First-principles data

The etch step (*O)Si(CH3)3 + H2O(g) → *OH + Si(CH3)3(OH)(g) (H2O breaking the last Si-O back bond) on α-cristobalite SiO2(101) with 4.9 single silanols per nm² (1.63 nm² cell) was studied in HSE06-D3(BJ)//r2SCAN+rVV10, where its position of the slab's lowest empty electronic level after the step and loss of any gaseous product (vacuum level set to zero) equals -1.46 eV.
The etch step (*Si)SiH2(OH) + HCl(g) → *SiH + SiH2Cl(OH)(g) (HCl breaking the last Si-Si back bond) on (111) surface of silicon with every outermost atom terminated by a single hydrogen atom (supercell cross-section 1.15 nm²) was studied in HSE06-D3(BJ)//r2SCAN+rVV10 (remark: its k-points omit Γ, so the gap may be too wide), where its position of the slab's lowest empty electronic level after the step and loss of any gaseous product (vacuum level set to zero) equals -3.45 eV.
Within r2SCAN+rVV10, the etch step (*Ge)2(*GeH)GeH + H2O(g) + H2O(g) → (*Ge)2(*GeH)Ge(OH) + H2(g) + H2O(g) (H2O replacing H, with a second H2O as the proton's relay) on Ge(100)-(2×1), with one H on each dimer atom (1.28 nm² cell) (remark: its k-points omit Γ, so the gap may be too wide) is found to have a position of the slab's lowest empty electronic level after the step and loss of any gaseous product (vacuum level set to zero) of -3.55 eV.
The reaction N-H* + SiH2I2 → N-SiHI2* + H2 (first ligand exchange) on β-Si3N4(0001) with 6.0 NH2 and 6.0 NH per nm² (1.50 nm² cell) was studied in HSE06-D3(BJ)//r2SCAN+rVV10, where its slab ε<sub>LUMO</sub> referenced to the vacuum level (after the step, any evolved gas removed) equals -1.67 eV.
The reaction H(g) + F* → HF(g) (abstraction by a radical) at a surface C atom on H-terminated 4H-SiC(000-1) (except at the reaction site) (H* on a neighboring C, 0.98 nm² periodic cell) was studied in HSE06-D3(BJ)//r2SCAN+rVV10 (remark: its k-points omit Γ, so the gap may be too wide), where its slab ε<sub>LUMO</sub> referenced to the vacuum level (after the step, any evolved gas removed) equals -2.69 eV.
The etch step (*Ge)2(*GeH)Si(OH) + HBr(g) → (*Ge)2(*GeH)SiBr + H2O(g) (HBr replacing OH) on Si<sub>0.5</sub>Ge<sub>0.5</sub>(100) with each Si–Ge dimer capped by OH at Si and H at Ge, alternating sides along the row (at the Si atom initially bonded to one O (1.66 Å) and three Ge (2.39, 2.39, 2.46 Å), 1.66 Å bond cleaved, 1.22 nm² surface cell) was studied in HSE06-D3(BJ)//r2SCAN+rVV10 (remark: its k-points omit Γ, so the gap may be too wide; one random arrangement of the alloy), where its position of the slab's lowest empty electronic level after the step and loss of any gaseous product (vacuum level set to zero) equals -3.26 eV.